{"formula": "Nb2AlC MAX phase", "sg": "P63/mmc", "case": "Hg substituting for Al, 1 in 8", "xc": "DFT-PBEsol", "density of states within about 0.4 eV of the Fermi level [states/eV per atom]": 0.388}
{"formula": "orthorhombic PtPu", "sg": "Cmcm", "xc": "DFT (LDA)", "density of states within about 0.4 eV of the Fermi level [states/eV per atom]": 3.300, "spin polarisation near the Fermi level [%]": 84.84, "largest spin moment on one atom [μB]": 4.771}
{"formula": "monoclinic Pt4SSe4Te3", "sg": "Cm", "case": "neutral Pt vacancy (V_Pt) (next to 5 Se and 1 Te), simulation box of 24 atoms", "xc": "DFT-HSE06", "density of states within about 0.4 eV of the Fermi level [states/eV per atom]": 0.216}
{"formula": "orthorhombic Ru5VTa2", "sg": "Pbam", "case": "Hf dopant on a vanadium site (Hf_V), 1 of 4 replaced", "xc": "TASK", "density of states within about 0.4 eV of the Fermi level [states/eV per atom]": 0.496}
{"formula": "V6SnGe", "sg": "Pm-3", "case": "neutral Sn vacancy, 32-atom cell", "xc": "DFT (LDA)", "density of states within about 0.4 eV of the Fermi level [states/eV per atom]": 1.445}
{"formula": "NiAs-type TiSe", "case": "Li dopant on a Ti site (Li_Ti), 1 of 18 replaced", "xc": "GFN1-xTB (tight binding)", "density of states within about 0.4 eV of the Fermi level [states/eV per atom]": 3.596}
{"formula": "tetragonal AlZn7Ca2", "sg": "P-4m2", "xc": "SCAN+rVV10", "density of states within about 0.4 eV of the Fermi level [states/eV per atom]": 0.421}
{"formula": "trigonal Al3Pt2", "sg": "P-3m1", "xc": "vdW-DF2", "density of states within about 0.4 eV of the Fermi level [states/eV per atom]": 0.190}
{"formula": "cubic ordered Hf0.5Zr0.5Zn2", "sg": "F-43m", "case": "Al dopant on a Zn site (Al_Zn), 1 of 16 replaced", "xc": "DFT-PBEsol", "density of states within about 0.4 eV of the Fermi level [states/eV per atom]": 0.919}
{"formula": "orthorhombic In2Pd5Ge", "sg": "Pbam", "xc": "DFT-HSE06", "density of states within about 0.4 eV of the Fermi level [states/eV per atom]": 0.277}
{"formula": "L12 Ni3Pt", "case": "Pd dopant on a Ni site (Pd_Ni), 1 of 24 replaced", "xc": "DFT-HSE06", "remark": "doubtful: the cell isn't fully relaxed", "density of states within about 0.4 eV of the Fermi level [states/eV per atom]": 0.307, "spin polarisation near the Fermi level [%]": -49.45, "net spin moment of the cell [μB]": 27.23, "largest spin moment on one atom [μB]": 1.266}
{"formula": "trigonal NiSe", "sg": "P-3m1", "xc": "rVV10", "density of states within about 0.4 eV of the Fermi level [states/eV per atom]": 0.918}